First-principles data

[r2SCAN on r2SCAN+rVV10 geometries] hydroxylated m-HfO2(-111) surface with terminal OH, bridging OH and H2O coverages of 2.3, 2.3 and 2.3 nm⁻², reacted HCOOH (split into CHO2 (on Hf) and H (on O)), coverage 0.76 per nm² (remark: other products may be lower): adsorbate-induced VL shift vs. the surface before adsorption = -0.01 eV
[r2SCAN on r2SCAN+rVV10 geometries] a-SiO2 with OH coverage of 4.1 nm⁻², reacted 1,3-dimethylimidazol-2-ylidene (turned into C5H9N2 (with H from the slab, with no bond to the surface)), coverage 0.69 per nm² (remark: one small patch, and a learned potential made the glass; the surface is metastable, as it has a lower form; other products may be lower): adsorbate-induced VL shift vs. the surface before adsorption = -0.49 eV
[r2SCAN on r2SCAN+rVV10 geometries] a-Al2O3 with OH coverage of 7.2 nm⁻², reacted Si(nPr)Cl3 (split into C3H7Cl2Si (on O) and Cl (with no bond to the surface)), coverage 0.90 per nm² (remark: one small patch, and a learned potential made the glass; the surface is metastable, as it has a lower form; other products may be lower): adsorbate-induced VL shift vs. the surface before adsorption = 0.16 eV
[r2SCAN on r2SCAN+rVV10 geometries] a-InGaZnO4 with OH coverage of 6.9 nm⁻², adsorbed product of the step O-AlMe2* + H2O → O-AlMe(OH)* + CH4 (earlier: AlMe3 monomer binds at O-H and loses Me as CH4), coverage 0.86 per nm² (remark: one small patch, and a learned potential made the glass; the surface is metastable, as it has a lower form; the product may have lower forms): adsorbate-induced VL shift vs. the surface before adsorption = 0.46 eV
[r2SCAN on r2SCAN+rVV10 geometries] clean Si(100)-p(2×2) with buckled dimers, intact adsorbed HCOOH, coverage 0.85 per nm² (remark: at best metastable, as a reacted form is lower): adsorbate-induced VL shift vs. the surface before adsorption = 0.30 eV
[r2SCAN on r2SCAN+rVV10 geometries] NH2- and NH-covered beta-phase Si3N4(0001) (6.0 and 6.0 per nm², respectively), intact adsorbed HfI4, coverage 0.67 per nm²: adsorbate-induced VL shift vs. the surface before adsorption = 1.50 eV
[r2SCAN on r2SCAN+rVV10 geometries] hydroxylated monoclinic ZrO2(-111), with 4.5 bridging OH per nm², reacted NF3 (split into NO (with O from the slab, with no bond to the surface) and 3 × F (on Zr)), coverage 0.75 per nm² (remark: other products may be lower): adsorbate-induced VL shift vs. the surface before adsorption = 0.00 eV